First-principles data

We ran r2SCAN+rVV10 on the band of the O-C stretch of CH3 bonded to O (the lower in wavenumber of 2 such; one mode per cell) at the reacting site after the step O-Hf(OMe)3* → O-HfH(OMe)2* + H2C=O (earlier: Hf(OMe)4 monomer binds at O-H and loses OMe as MeOH) on α-cristobalite SiO2(101) with 4.9 single silanols per nm² (1.6 nm² cell) (remark: such values missed their lab check in r2SCAN+rVV10; the product may have lower forms) and found that its harmonic wavenumber is 1054 cm-1 and its harmonic wavenumber with D in place of H is 1038 cm-1.
We ran PBEsol at r2SCAN's lattice on oxygen-site nitrogen paired with magnesium-site gallium in MgO (charge 0, C4v symmetry, local vibrational mode: the only one, mainly a stretch of Ga-N) (remark: its lab check passed, but had no case like this; may lie within the host's longitudinal optical band) and found that its harmonic wavenumber is 700 cm-1.
We ran r2SCAN+rVV10 on the band of the Ge-Si stretch of SiH3 bonded to Ge (one mode per cell) at the reacting site after the step Si2H6(g) → SiH3* + SiH3* (at neighbouring atoms of two dimers in one row (bare Si and bare Ge)) on (001) face of silicon (2×1 structure, rest of the surface covered with H) (supercell cross-section 2.4 nm²) (remark: the product may have lower forms; less sure, as it couples to atoms that were held) and found that its harmonic wavenumber is 349 cm-1 and its harmonic wavenumber with D in place of H is 337 cm-1.
We ran DFT-r2SCAN on oxygen-site nitrogen in HfO2 (space group Pca2_1, no. 29) (charge +3, at a 3-fold site of O, C1 symmetry, local vibrational mode: the highest of 2, mainly a stretch of O-N) (remark: its lab check passed, but had no case like this) and found that its harmonic wavenumber is 930 cm-1, its harmonic wavenumber (¹⁵N in place of ¹⁴N at the defect's N) is 911 cm-1 and its harmonic wavenumber (¹⁸O in place of ¹⁶O at an O 1.45 Å from the defect's N) is 916 cm-1.